Computed values

Al(CH3CH(CH2)CH3)3 adsorbed on Al-terminated θ-CuAl2(001) precovered with 1.6 CH3CH(CH2)CH3 per nm², 1.83 nm² cell / rev-vdW-DF2 (remark: this method missed its lab check on clean surfaces; the layer rearranges into a lower form than its reference; an adsorbed state may be short-lived; it may split as it lands) / adsorption energy E_ads (negative = bound): -1.59 eV
SiH3OC(CH3)(CHC(CH3)(O)) on Rh(111) / RPBE//rev-vdW-DF2 (remark: the same calculation in rev-vdW-DF2 missed its lab check; a lower, chelated state may have been missed; some starts fell apart, so it may be short-lived) / adsorption energy E_ads (negative = bound): 0.31 eV / formation energy (gas-phase reference states: CH4, H2O, SiH4, H2): 6.51 eV
SiMe2(NMe2)2 adsorbed on α-cristobalite SiO2(101) with 4.9 single silanols per nm², not dissociated, surface concentration 0.61E14 cm-2 / ωB97M-V//r2SCAN+rVV10 (remark: the same calculation in r2SCAN+rVV10 missed its lab check) / adsorption energy (negative if bound): -0.97 eV
Mo(CO)6 on pristine cubic (bixbyite) In2O3(111), not dissociated, surface concentration 0.56E14 cm-2 / HSE06-D3//r2SCAN+rVV10 (remark: not checked against measurements; the gap nearly closes, so it's sensitive to the cell and method; a bond of the surface opens) / adsorption energy (negative if bound): -1.23 eV
Hf(OtBu)4 adsorbed on Ru(0001), with a quarter layer of O in hcp hollows (2×2), not dissociated, surface concentration 0.57E14 cm-2 / rev-vdW-DF2 (remark: not checked against measurements; a bond of the surface opens) / adsorption energy (negative if bound): -1.31 eV
RuCp2 adsorbed on Ru/Si-terminated CsCl-type RuSi(110) / RPBE//rev-vdW-DF2 (remark: the same calculation in rev-vdW-DF2 missed its lab check) / adsorption energy E_ads (negative = bound): 0.40 eV / formation energy relative to Ru(s), CH4(g) and H2(g): 13.40 eV
SiH4(ads) on the mixed Sc–Si termination of ScSi(010) (unit cell edges c < a < b) / r2SCAN+rVV10//rev-vdW-DF2 (remark: the same calculation in rev-vdW-DF2 missed its lab check) / adsorption energy E_ads (negative = bound): -1.17 eV
AlMeCl2 adsorbed on bare Cu(111), not dissociated, surface concentration 1.14E14 cm-2 / vdW-DF2 (remark: the same calculation in r2SCAN+rVV10 missed its lab check; counts from the monomer, though the vapour can be largely dimers) / adsorption energy (negative if bound): -0.60 eV
ZnMe2 adsorbed on hydroxylated monoclinic HfO2(-111), with 2.3 terminal OH and 2.3 bridging OH per nm², not dissociated, surface concentration 0.76E14 cm-2 / ωB97M-V//r2SCAN+rVV10 (remark: not checked against measurements) / adsorption energy (negative if bound): -1.15 eV
adsorbed NbF3 on Si-terminated NbSi2(10-12) / r2SCAN+rVV10//rev-vdW-DF2 (remark: the same calculation in rev-vdW-DF2 missed its lab check; the surface itself rearranges; some starts fell apart, so it may be short-lived) / adsorption energy E_ads (negative = bound): -3.68 eV / formation energy relative to Nb(s), HF(g) and H2(g): -4.36 eV
adsorption structure of TaF5 on bare, non-hydroxylated α-Al2O3(0001), not dissociated, surface concentration 0.73E14 cm-2 / RPBE-D3//r2SCAN+rVV10 (remark: not checked against measurements; counts from the monomer, though the vapour can be largely dimers) / adsorption energy (negative if bound): -3.50 eV
O3 adsorbed on a free sheet of graphene, coverage 0.77 per nm², intact / RPBE-D3//r2SCAN+rVV10 / adsorption energy (negative if bound): -0.34 eV
SiCl3CH3 adsorbed on Ir(111) / RPBE//rev-vdW-DF2 (remark: the same calculation in rev-vdW-DF2 missed its lab check) / adsorption energy E_ads (negative = bound): 0.45 eV / formation energy (gas-phase reference states: CH4, SiH4, HCl, H2): -1.52 eV
NMe3 adsorbed on bare CoSi2(111), ending in a Si-Co-Si trilayer, not dissociated, surface concentration 0.91E14 cm-2 / r2SCAN+rVV10 (remark: not checked against measurements) / adsorption energy (negative if bound): -1.45 eV
EtSH adsorbed on Si(100)-(2×1), with one H on each dimer atom, coverage 0.85 per nm², intact / RPBE-D3//r2SCAN+rVV10 (remark: not checked against measurements) / adsorption energy (negative if bound): -0.27 eV
BCl3 on clean Pt(111), not dissociated, surface concentration 0.94E14 cm-2 / rev-vdW-DF2 (remark: the same calculation in r2SCAN+rVV10 missed its lab check) / adsorption energy (negative if bound): -0.97 eV
cyclo[CH(SiH3)CHCHCHCH] adsorbed on Si/Ti-terminated C54-TiSi2(131) (axes a < b < c) / RPBE//rev-vdW-DF2 (remark: the same calculation in rev-vdW-DF2 missed its lab check) / adsorption energy E_ads (negative = bound): -0.66 eV / E_form (ref. SiH4(g), CH4(g), H2(g)): 6.01 eV
hydroxylated anatase TiO2(001) (4.7 terminal OH per nm²) with adsorbed HfBr4, not dissociated, surface concentration 0.78E14 cm-2 / r2SCAN+rVV10 (remark: not checked against measurements; distant slab atoms move, so it may depend on the cell's size; the real surface's reconstruction is left out) / adsorption energy (negative if bound): -1.78 eV
MoO2Cl2(ads) on Si0.5Ge0.5(100)-(2×1)-Cl, with two Cl per dimer, one on each atom, not dissociated, surface concentration 0.82E14 cm-2 / r2SCAN+rVV10 (remark: not checked against measurements; one random arrangement of the alloy; at best metastable, as a reacted form is lower in r2SCAN+rVV10) / adsorption energy (negative if bound): -0.39 eV
Ni(EtCp)2 adsorbed on Ni/Si-terminated NiSi(111) precovered with 2.6 Si per nm², cell cross-section 1.54 nm^2 / rev-vdW-DF2 (remark: this method missed its lab check on clean surfaces) / adsorption energy E_ads (negative = bound): -1.88 eV / coverage-induced change in adsorption energy from the clean surface (positive if weaker): 0.27 eV
surface-bound SiCl4 on (210)-oriented TiSi (silicon termination, axial lengths b < c < a) / RPBE//rev-vdW-DF2 (remark: the same calculation in rev-vdW-DF2 missed its lab check) / adsorption energy E_ads (negative = bound): 0.23 eV / E_form (ref. HCl(g), SiH4(g), H2(g)): -2.52 eV
TMIn precursor adsorbed on a bare (110)-oriented In0.5Ga0.5As substrate, not dissociated, surface concentration 0.69E14 cm-2 / HSE06-D3//r2SCAN+rVV10 (remark: the same calculation in r2SCAN+rVV10 missed its lab check; partly dissociated, with a bond stretched by over 18%; the alloy is an ordered stand-in) / adsorption energy (negative if bound): -1.68 eV
AlMe3 adsorbed on GaN(0001), with OH on three in four of the top Ga atoms and H2O on the rest, not dissociated, surface concentration 0.95E14 cm-2 / rev-vdW-DF2//r2SCAN+rVV10 (remark: not checked against measurements; the slab has an unscreened polarization field; counts from the monomer, though the vapour can be largely dimers; the surface is metastable, as it has a lower form; at best metastable, as a reacted form is lower in r2SCAN+rVV10) / adsorption energy (negative if bound): -1.08 eV
tBuOH adsorbed on bare TiN(100), not dissociated, surface concentration 0.86E14 cm-2 / vdW-DF2 (remark: the same calculation in r2SCAN+rVV10 missed its lab check) / adsorption energy (negative if bound): -0.77 eV
hydrogen atom adsorbed on the clean (110) facet of RuO2, adsorbate loading of 0.85 per nm² / r2SCAN+rVV10 (remark: this method missed its lab check; the slab's magnetism is unchecked; the slab's magnetism is probably much exaggerated) / adsorption energy (negative if bound): -3.51 eV / E_ads (vs. ½ H2): -1.17 eV
H2O adsorbed on Mo(110), with half a layer of O in threefold hollows (2×1), coverage 0.89 per nm², intact / RPBE (remark: not checked against measurements) / adsorption energy (negative if bound): -0.23 eV
atomic F adsorbed on bare 4H-SiC(11-20), coverage 0.93 per nm² / r2SCAN+rVV10 (remark: this method missed its lab check) / adsorption energy (negative if bound): -5.49 eV / E_ads (vs. ½ F2): -4.62 eV
acetylacetone (enol) adsorbed on fluorinated β-Ga2O3(010), with 2.9 terminal F and 8.7 bridging F per nm², not dissociated, surface concentration 0.73E14 cm-2 / r2SCAN+rVV10 (remark: not checked against measurements; the surface is metastable, as it has a lower form) / adsorption energy (negative if bound): -2.06 eV
N2 adsorbed on amorphous Si3N4 with 4.3 NH2 and 4.3 NH per nm², not dissociated, surface concentration 0.86E14 cm-2 / RPBE-D3//r2SCAN+rVV10 (remark: not checked against measurements; one small patch, and a learned potential made the glass; the surface is metastable, as it has a lower form) / adsorption energy (negative if bound): -0.19 eV
adsorbed Al(C2H5)3 on Al3Sc(111) (mixed Al/Sc termination, 10.3 Sc/nm² preadsorbed), cell cross-section 1.16 nm^2 / optB88-vdW//rev-vdW-DF2 (remark: the same calculation in rev-vdW-DF2 missed its lab check on clean surfaces; the surface itself rearranges) / adsorption energy E_ads (negative = bound): -2.95 eV / coverage-induced change in adsorption energy from the clean surface (positive if weaker): -1.46 eV
CoCp(CO)2 adsorbed on bare AlN(10-10), not dissociated, surface concentration 1.08E14 cm-2 / rev-vdW-DF2//r2SCAN+rVV10 (remark: not checked against measurements) / adsorption energy (negative if bound): -3.19 eV
SiH3OCH(CH2N(CH3)2)(CH3) on Ni(111) / rev-vdW-DF2 (remark: this method missed its lab check) / adsorption energy E_ads (negative = bound): -0.79 eV / E_form relative to CH4, NH3, H2O, SiH4 and H2 gases: 3.04 eV